r²SCAN+rVV10 with HSE06 band edges run on Pd (110)/1L InSe contact (remark: this method failed a lab check: a barrier's change between two contacts, against spectra) finished: n-type Schottky barrier height = 0.667 eV, p-type Schottky barrier height = 1.745 eV
r²SCAN with HSE06 band edges run on Mo3Si on ZnS (110) (remark: this method failed a lab check: a barrier's change between two contacts on one III–V crystal; this method failed a lab check: a barrier's change between two nitrides or other such compounds on Si or Ge) finished: n-type Schottky barrier height = 1.21 eV, p-type Schottky barrier height = 2.15 eV
r²SCAN with HSE06 band edges run on TiAl on AlGaSb2 (110) (remark: this method failed a lab check: a barrier's change between two contacts on one III–V crystal; this method failed a lab check: a barrier's change between two nitrides or other such compounds on Si or Ge) finished: n-type Schottky barrier height = 0.41 eV, p-type Schottky barrier height = 0.44 eV
r²SCAN+rVV10 with HSE06 band edges run on rock-salt NdS (100) contact on cubic Th3P4 (100) (remark: this method failed a lab check: a barrier's change between two metals on one substrate; 4f levels left out) finished: n-type Schottky barrier height = -0.27 eV, p-type Schottky barrier height = 0.81 eV
r²SCAN with HSE06 band edges run on ScZn on SiGe (100) (remark: this method failed its lab check) finished: n-type Schottky barrier height = 0.28 eV, p-type Schottky barrier height = 0.75 eV
r²SCAN+rVV10 with HSE06 band edges run on cubic Ta3Al2C (100) contact on orthorhombic Si2CN4 (100) (remark: this method failed a lab check: a barrier's change between two metals on one substrate) finished: n-type Schottky barrier height = 2.77 eV, p-type Schottky barrier height = 3.00 eV
r²SCAN+rVV10 with HSE06 band edges run on η′-Cu6Sn5 (001) contact on zinc-blende AlSb (110) (remark: this method failed a lab check: a barrier's change between two metals on one substrate) finished: n-type Schottky barrier height = 1.10 eV, p-type Schottky barrier height = 0.46 eV
r²SCAN+rVV10 with HSE06 band edges run on fcc Rh (110) contact on tetragonal CuAlS2 (110) (remark: this method failed a lab check: a barrier's change between two metals on one substrate) finished: n-type Schottky barrier height = 1.74 eV, p-type Schottky barrier height = 1.40 eV
r²SCAN+rVV10 with HSE06 band edges run on Au (111)/1L TiS3 contact (remark: this method failed a lab check: a barrier's change between two contacts, against spectra) finished: n-type Schottky barrier height = 0.282 eV, p-type Schottky barrier height = 0.833 eV
r²SCAN with HSE06 band edges run on MoP on 4H-SiC(000-1) (remark: this method failed its lab check) finished: n-type Schottky barrier height = -0.12 eV, p-type Schottky barrier height = 3.26 eV
r²SCAN with HSE06 band edges run on ZrNi on AlSb (001) (remark: this method failed its lab check) finished: n-type Schottky barrier height = 0.94 eV, p-type Schottky barrier height = 0.63 eV
r²SCAN+rVV10 with HSE06 band edges run on Pm-3n Nb3Te(110) on P2/c Lu2WO6(001) (remark: this method failed a lab check: a barrier's change between two metals on one substrate) finished: n-type Schottky barrier height = 0.63 eV, p-type Schottky barrier height = 4.11 eV
r²SCAN+rVV10 with HSE06 band edges run on bcc Nb (110) contact on cubic RbHgF3 (110) (remark: this method failed a lab check: a barrier's change between two metals on one substrate) finished: n-type Schottky barrier height = -0.27 eV, p-type Schottky barrier height = 2.49 eV
r²SCAN+rVV10 with HSE06 band edges run on bcc Mo (111) contact on orthorhombic GeSe (100) (remark: this method failed a lab check: a barrier's change between two metals on one substrate) finished: n-type Schottky barrier height = 0.48 eV, p-type Schottky barrier height = 0.86 eV
r²SCAN with HSE06 band edges run on ScNi2Ga on InGaAs2(110) (remark: this method failed its lab check) finished: n-type Schottky barrier height = -0.30 eV, p-type Schottky barrier height = 0.82 eV
r²SCAN+rVV10 with HSE06 band edges run on tetragonal VNi3 (101) contact on rock-salt MgO (100) (remark: this method failed a lab check: a barrier's change between two metals on one substrate) finished: n-type Schottky barrier height = 2.21 eV, p-type Schottky barrier height = 4.48 eV
r²SCAN+rVV10 with HSE06 band edges run on Ru (0001)/Si-terminated La2SiO5 (010) stack finished: n-type Schottky barrier height = 2.27 eV
r²SCAN with HSE06 band edges run on Cu3Se2 on Si (111) (remark: this method failed its lab check) finished: n-type Schottky barrier height = 0.65 eV, p-type Schottky barrier height = 0.47 eV
r²SCAN+rVV10 with HSE06 band edges run on rutile RuO2 (100) contact on cubic HfO2 (111) (remark: this method failed a lab check: a barrier's change between two metals on one substrate) finished: n-type Schottky barrier height = 3.33 eV, p-type Schottky barrier height = 2.10 eV
r²SCAN+rVV10 with HSE06 band edges run on fcc Cu (111) contact on tetragonal CdAs2 (100) (remark: this method failed a lab check: a barrier's change between two metals on one substrate) finished: n-type Schottky barrier height = 0.19 eV, p-type Schottky barrier height = 0.71 eV
r²SCAN with HSE06 band edges run on Cu2As on 4H-SiC (0001) (remark: this method failed its lab check) finished: n-type Schottky barrier height = 1.30 eV, p-type Schottky barrier height = 1.84 eV
r²SCAN+rVV10 with HSE06 band edges run on tetragonal Ir3Si (001) contact on pyroxene-type BiGaO3 (001) (remark: this method failed a lab check: a barrier's change between two metals on one substrate) finished: n-type Schottky barrier height = 1.16 eV, p-type Schottky barrier height = 1.79 eV
r²SCAN+rVV10 with HSE06 band edges run on cubic TiW (100) [bcc (100)] contact on cubic GeTe (100) (remark: this method failed a lab check: a barrier's change between two metals on one substrate) finished: n-type Schottky barrier height = 0.42 eV, p-type Schottky barrier height = -0.14 eV
r²SCAN with HSE06 band edges run on YSi on InP (110) (remark: this method failed a lab check: a barrier's change between two contacts on one III–V crystal; this method failed a lab check: a barrier's change between two nitrides or other such compounds on Si or Ge) finished: n-type Schottky barrier height = 0.30 eV, p-type Schottky barrier height = 1.03 eV